Simulation summary

NH2 adsorbed on Ru(0001) precovered with 1.3 dmbd per nm², 1.59 nm² cell, dmbd: 2,3-dimethylbutadiene
functional: rev-vdW-DF2
remark: this method missed its lab check on clean surfaces; the clean surface's cell may differ in width
change in adsorption energy relative to the clean surface (positive = weaker binding): 0.14 eV

atomic O adsorbed on fluorinated bixbyite In2O3(111), with 10.1 F per nm², surface coverage 0.56 /nm²
functional: HSE06-D3//r²SCAN+rVV10
remark: not checked against measurements; one of several forms of this termination; a bond of the surface opens
Ead (negative values indicate attraction to the surface): -1.55 eV
E_ads (vs. ½ O2): 1.16 eV